crystal; case; functional; remark; result
amorphous Ga-Zn-O with Ga:Zn = 1:2; "Zn atom (neighbours O at 1.91, 1.97 and 2.03 Å; H at 1.66 Å; nearest metal Zn at 2.83 Å; 1.66 Å from the defect) at an O vacancy holding one H (charge +1; as H on metal; the missing O was bonded to 4 Zn; nearest metals Zn at 1.7 Å, Zn at 1.9 Å, Zn at 2.1 Å, Zn at 2.4 Å and Zn at 3.4 Å)"; r2SCAN ΔSCF; "not checked against measurements; a learned potential made the glass; without the cell's charged background, about 0.2 eV higher per unit of positive charge"; zinc 2p core-level binding energy minus its mean value in the film without defects 0.52 eV
amorphous In-Ga-Zn-O (In:Ga:Zn = 2:1:2); "Zn atom (neighbours O at 1.85, 1.94, 2.02 and 2.04 Å; nearest metal Zn at 2.84 Å; 2.36 Å from the defect) at an O vacancy (charge +2; the missing O was bonded to 1 In, 1 Ga and 2 Zn; nearest metals Ga at 2.1 Å, Zn at 2.4 Å, In at 2.6 Å, Zn at 2.8 Å and In at 3.1 Å)"; r2SCAN ΔSCF; "not checked against measurements; a learned potential made the glass; includes a lasting rearrangement of the glass; without the cell's charged background, about 0.2 eV higher per unit of positive charge"; zinc 2p core-level binding energy minus its mean value in the film without defects 0.26 eV
amorphous Ga-Zn-O with Ga:Zn = 1:5; nearest metal to an H on metal at interstitial H (charge -1); HSE06 ΔSCF on r2SCAN geometries; "not checked against measurements; a learned potential made the glass; without the cell's charged background, about 0.2 eV higher per unit of positive charge; some sites include a lasting rearrangement of the glass; most sites probably have a lower form"; "ΔEB(Zn 2p) relative to the Zn average in the defect-free film (mean of 26 sites where the atom is Zn) -0.01 eV; min. ΔBE(Zn 2p) (26 Zn sites, vs. mean Zn BE of the defect-free film) -0.52 eV; maximum ΔEB(Zn 2p) over 26 Zn-occupied sites, referenced to the mean for Zn in the defect-free film 0.45 eV; site-averaged zinc 2p core-electron binding energy shift (ΔCEBE) for the 23 sites bonded to 3 oxygen and 1 hydrogen atoms, relative to the zinc mean in the defect-free film 0.04 eV; site-averaged zinc 2p core-electron binding energy shift (ΔCEBE) for the 3 sites bonded to 4 oxygen and 1 hydrogen atoms, relative to the zinc mean in the defect-free film -0.38 eV"